Calculated properties

Compound  Space group  Case  Functional  Remark  Maximum zone-center phonon frequency (no LO-TO splitting) [cm⁻¹]
Ba2PdLi  R3m, No. 160  -  PET-OMat-S (machine-learned potential)  without LO-TO splitting  323
PbCl4  I-42m  -  rVV10  without LO-TO splitting  304
Hf2ZrTi3N6  C2/m, No. 12  +1.6% uniaxial strain along [100]  r2SCAN  without LO-TO splitting  553
ScZnGa5  P4/mmm, No. 123  -  SevenNet-0 (machine-learned potential)  without LO-TO splitting  188
SrScInSnO6  R3, No. 146  -  r2SCAN+D3(BJ)-ATM  without LO-TO splitting  670
Cd3SSeTe  Imm2  -  PET-OMat-S (machine-learned potential)  without LO-TO splitting  232
Sr2Cu3Ge  R-3m, No. 166  on the lattice of Sr2Pd3Ge  r2SCAN  without LO-TO splitting  150
Co2NiSi3P6  C2, No. 5  +2.4% biaxial strain in the (010) plane  PBEsol  without LO-TO splitting  511